Simulation summary

According to LDA+U+SOC, Gd substituting for Zr in rock-salt ZrC (Fm-3m) (1 in 16) has a DOS within ~0.4 eV of E_F of 0.172 states/eV per atom, a net μ_spin per cell of 6.951 Bohr magnetons, a max. atomic spin moment m_s of 6.823 Bohr magnetons and a magnitude of the largest atomic orbital magnetic moment of 0.006 Bohr magnetons.

At the vdW-DF3-opt1 level, triclinic BiSc₁₅Te₄Se₄ (P1, no. 1) shows a DOS within ~0.4 eV of E_F of 0.952 states/eV per atom.